Calculations on monoclinic Rb2LuScO4 [C2/m] with r2SCAN+rVV10 yield a volume per atom of 15.3 Å3/atom.